Calculated properties

When UCs₂Se₃ in #12 is calculated with HSE06, the computed least direct gap is 2.44 eV. We ran r²SCAN+U+rVV10 on CsYFeCl6 in C2 and found that its site moments (Fe) is 3.63 μB. We ran r²SCAN+U on BiMn₂O₆P in #62 and found that its electron effective mass is 1.00 m_e. When Y2HfIr4Ge3 in P-4m2 is calculated with r2SCAN, the nearest neighbours (Ir–Ge) is 2.44 Å, the nearest neighbours (Hf–Ir) is 2.63 Å and the nearest neighbours (Y–Ge) is 3.11 Å. When RuCo₂Zr₃ in #123 is calculated with r2SCAN, the mean Bader charge (Zr) is 1.41 e, the mean Bader charge (Co) is -1.30 e and the mean Bader charge (Ru) is -1.63 e. We ran r2SCAN on InPd₂ in #12 and found that its plasma frequency is 5.89 eV, its rms Fermi velocity is 9.21 ×10⁵ m/s, its resistivity times mean free path is 13.5 ×10⁻¹⁶ Ω m², its lowest plasma frequency is 4.27 eV, its highest plasma frequency is 7.25 eV and its resistivity times mean free path along best axis is 9.16 ×10⁻¹⁶ Ω m². We ran r2SCAN on Sc6IrGe2 in P-62m and found that its unscreened plasma energy of free electrons is 1.87 eV, its least unscreened plasma energy over polarisations is 1.45 eV, its lowest plasmon is 8.52 eV, its sunlight absorbed by an opaque piece is 49 %, its daylight through a 10 nm film is 34 % and its width of hyperbolic range is 0.00 eV. We ran r²SCAN+rVV10 on KAgZrTeSeS in P21/m and found that its band centre from the valence band top (filled shells, Te 5s) is -10.82 eV, its electrons per atom (filled shells, Te 5p) is 4.6, its band centre from the valence band top (filled shells, Te 5p) is -2.17 eV, its electrons per atom (filled shells, Se 4p) is 4.9, its band centre from the valence band top (filled shells, Se 4p) is -2.66 eV and its electrons per atom (filled shells, S 3p) is 4.8. We ran r²SCAN+rVV10 on WTaSe₄ in #187 and found that its resistivity times mean free path along worst axis is 351 ×10⁻¹⁶ Ω m² and its spin polarisation of current is -8 %. We ran r2SCAN on Zn₆PdBa₂ in #164 and found that its permittivity at 633 nm (ε1) is -10 and its permittivity at 633 nm (ε2) is 15. We ran r²SCAN+rVV10 on EuSr₂I₆ in #12 and found that its quadrupole coupling size (Eu) is 48.2 MHz and its highest NQR line (Eu) is 14.4 MHz. We ran r²SCAN+rVV10 on CeAgNaCl₆ in #163 and found that its hole mass (in the ab plane) is 15 m_e and its hole mass (along c) is 28 m_e. When Au₂AgPd in #123 is calculated with r2SCAN, the plasma frequency is 6.86 eV, the rms Fermi velocity is 9.01 ×10⁵ m/s, the resistivity times mean free path is 10.4 ×10⁻¹⁶ Ω m², the lowest plasma frequency is 6.50 eV, the highest plasma frequency is 7.03 eV and the resistivity times mean free path along best axis is 9.36 ×10⁻¹⁶ Ω m². When AlIn₂Zr in #119 is calculated with r2SCAN, the permittivity at 633 nm (ε1) is 20 and the permittivity at 633 nm (ε2) is 21. When Na3ScCr2Te6 in C2/m is calculated with r²SCAN+rVV10 shifted to the HSE06 gap, the refractive index at 589 nm (perpendicular to the ab plane) is 3.06, the refractive index at 589 nm (along b) is 3.63 and the refractive index at 589 nm (along a) is 3.65. We ran r2SCAN on TaNbW6 in Cmmm and found that its elastic constant (C11) is 492 GPa, its elastic constant (C12) is 183 GPa, its elastic constant (C13) is 184 GPa, its elastic constant (C22) is 453 GPa, its elastic constant (C23) is 225 GPa and its elastic constant (C33) is 450 GPa. We ran r²SCAN+U on TiLiP₂O₇ in #4 and found that its field gradient Vzz (Li) is 0.159 ×10²¹ V/m², its field gradient's asymmetry (Li) is 0.83, its quadrupole coupling size (Li) is 0.154 MHz, its highest NQR line (Li) is 0.085 MHz, its field gradient Vzz (Ti) is 7.50 ×10²¹ V/m² and its field gradient's asymmetry (Ti) is 0.26. We ran r²SCAN+U shifted to the HSE06 gap on UCrAcO₆ in #163 and found that its onset of direct absorption at 1 per μm is 3.41 eV, its computed onset above band gap is 0.25 eV, its onset of direct absorption at 10 per μm is 4.08 eV, its direct absorption at 589 nm is 0.00 per μm and its efficiency of an ideal solar cell 0.5 μm thick by direct absorption is 1.5 %. We ran r2SCAN on ZnNi₆Ti₅ in #71 and found that its mean Bader basin volume (Ti) is 9.7 Å³, its mean Bader basin volume (Ni) is 15.8 Å³ and its mean Bader basin volume (Zn) is 14.7 Å³. We ran r2SCAN on Ni₄MnLa in #65 and found that its elastic constant (C11) is 193 GPa, its elastic constant (C12) is 95.9 GPa, its elastic constant (C13) is 93.1 GPa, its elastic constant (C22) is 192 GPa, its elastic constant (C23) is 78.5 GPa and its elastic constant (C33) is 233 GPa. We ran r2SCAN on MgRb₂CsF₅ in #71 and found that its electrons per atom (filled shells, Cs 5p) is 5.9, its band centre from the valence band top (filled shells, Cs 5p) is -4.74 eV, its electrons per atom (filled shells, Rb 4p) is 6.0, its band centre from the valence band top (filled shells, Rb 4p) is -7.30 eV, its electrons per atom (filled shells, F 2p) is 5.8 and its band centre from the valence band top (filled shells, F 2p) is -0.72 eV. We ran r²SCAN+rVV10 shifted to the HSE06 gap on Ru₂Cs₄OCl₁₀ in #61 and found that its refractive index at long wavelengths is 2.21, its electronic permittivity is 4.89, its refractive index at 589 nm is 2.88, its birefringence at long wavelengths is 0.302, its birefringence at 589 nm is 1.586 and its onset of direct absorption at 1 per μm is 1.70 eV. When GeNb₃S₆ in #182 is calculated with r2SCAN (remark: metallic, and in good metals electrons carry most of the heat), the bulk over shear modulus is 1.36, the longitudinal sound speed is 5.43 km/s, the transverse sound speed is 3.31 km/s, the mean sound speed is 3.66 km/s, the Debye temperature is 402 K and the minimum lattice thermal conductivity is 0.92 W/(m K). When BaMgS2 in Pmmn is calculated with r²SCAN+rVV10 shifted to the HSE06 gap, the refractive index at 589 nm (along a) is 2.20, the refractive index at 589 nm (along b) is 2.24 and the refractive index at 589 nm (along c) is 2.25.